Calculated properties

Within DFT-PBE, a sheet of Re2Mo2S5Se3 is found to have a ΔH$_{f}$ of -0.5 eV atom⁻¹. Within DFT-r2SCAN, Nb$_{3}$Zr$_{2}$N$_{5}$ in R$\bar{3}$m, no. 166 (under 1.5 GPa pressure) is found to have a lattice parameter a of 3.171 Å, a length of lattice vector c of 38.50 Å, a ρ of 7.891 g/cc, a mean distance to the closest neighbouring atom of 2.226 Å, a minimum first-shell distance around N of 2.203 Å and a d$_{max}$ from N to its first coordination shell of 2.273 Å. FeAgO$_{2}$ in R$\bar{3}$m, no. 166 ([1$\bar{1}$00] axis strained by +4.5%, remaining dimensions unchanged) was studied in PET-OMat-S (machine-learned potential), where its ΔE vs. the undeformed cell equals 3.961 meV per atom and its uniaxial stress σ (positive in tension) equals -0.946 GPa. Within rev-vdW-DF2, rock salt TaC in Fm$\bar{3}$m, no. 225 (uniaxial [111] strain of -1%) is found to have a DOS within ~0.2 eV of E$_{F}$ of 0.319 states/eV per atom, a mean magnitude of the group velocity on the Fermi surface of 9.421 10⁵ m/s, a ΔE vs. the undeformed cell of 1.480 meV per atom and a uniaxial stress σ (positive in tension) of -4.192 GPa. ordered Sn$_{0.5}$Ge$_{0.5}$ in P3m1, no. 156 ((0001) biaxial strain, ε = +2%) was studied in PET-OMAD-S (machine-learned potential), where its ΔE vs. the undeformed cell equals 6.674 meV per atom and its ⟨σ$_{∥}$⟩ (tension positive) equals 1.852 GPa. rock salt ZnO in Fm$\bar{3}$m, no. 225 was studied in TASK, where its calculated electronic band gap equals 2.3 eV. In experiments on ZnO (phase not stated), the band gap is 3.37 eV (bulk literature value). SnPb$_{4}$S$_{2}$Te$_{3}$ in C2/m, no. 12 ((001) biaxial strain, ε = +1%) was studied in DFT-PBEsol, where its mean atomic volume equals 30 Å³/atom. Within DFT-PBE, thortveitite-type In2Ge2O7 in C2/m (+3.6% biaxial strain in the (010) plane, other dimensions held) is found to have a CBM effective mass of 0.19 m_e. Within TPSS, SnGe2O6 in C2 (+1% biaxial strain in the (010) plane) is found to have a CBM effective mass of 0.42 m_e. B1 NaH was studied in DFT-r2SCAN, where its ΔH$_{f}$ equals -0.3 eV atom⁻¹. Measurements on it find a formation enthalpy of -13.6 kcal/mol (298 K). Ga$_{3}$In$_{2}$ScN$_{6}$ in P31m, no. 157 was studied in DFT-PBEsol (remark: doubtful), where its orientationally averaged effective hole mass (harmonic average) equals 3.001 m_e. Within DFT-PBEsol, Sn2GeTe3 in P-3m1 (-2% biaxial strain in the (11-20) plane) is found to have a mean atomic volume of 29 Å³/atom. Ni$_{9}$LaMg$_{2}$ in R$\bar{3}$m, no. 166 was studied in PET-OMat-S (machine-learned potential), where its mean atomic volume equals 14 Å³/atom. Ti3Mo3C2P4 in P-3m1 was studied in DFT-PBEsol, where its lowest optical-branch frequency at the BZ center (negative for an imaginary mode) equals 78.34 cm⁻¹. Within AM05, AlInAsSb in Pmm2, no. 25 is found to have a ΔH$_{f}$ of -0.2 eV atom⁻¹. Within DFT-r2SCAN, GaZn$_{4}$Ni$_{5}$ in P4/m, no. 83 (uniaxial [001] strain of -3.6%) is found to have a DOS within ~0.2 eV of E$_{F}$ of 0.409 states/eV per atom, a ΔE vs. the undeformed cell of 5.971 meV per atom and a uniaxial stress σ (positive in tension) of -5.272 GPa. ScAsO$_{4}$ in I$\bar{4}$, no. 82 was studied in DFT-r2SCAN, where its mean atomic volume equals 23 Å³/atom. Within SCAN, SnCdO$_{2}$ in P4/nmm, no. 129 is found to have a CBM effective mass of 0.51 m_e. Within DFT-PBE, AlScP$_{2}$ in R$\bar{3}$m, no. 166 (with the lattice vectors of ScAlAs$_{2}$) is found to have a calculated electronic band gap of 0.0 eV. ordered Pt$_{2}$Ge$_{0.5}$Si$_{0.5}$ in P$\bar{6}$m2, no. 187 was studied in PET-OMat-S (machine-learned potential), where its mean atomic volume equals 16 Å³/atom. TiNbGeSi$_{3}$ in C2, no. 5 was studied in DFT-PBE, where its ΔH$_{f}$ equals -0.5 eV atom⁻¹. Within DFT-r2SCAN, RbCs$_{2}$Ge$_{3}$I$_{9}$ in P$\bar{3}$m1, no. 164 (with the lattice vectors of Cs$_{2}$RbSn$_{3}$I$_{9}$) is found to have a calculated electronic band gap of 1.1 eV. Zn$_{2}$CdMg$_{2}$Te$_{5}$ in Imm2, no. 44 ((010) biaxial strain, ε = +0.75%) was studied in DFT-r2SCAN, where its ΔE vs. the undeformed cell equals 0.863 meV per atom and its ⟨σ$_{∥}$⟩ (tension positive) equals 0.573 GPa. Ag$_{3}$Ni$_{2}$Sr in P6/mmm, no. 191 ((0001) biaxial strain, ε = -0.5%) was studied in DFT-PBEsol, where its ΔE vs. the undeformed cell equals 0.445 meV per atom and its ⟨σ$_{∥}$⟩ (tension positive) equals -0.821 GPa.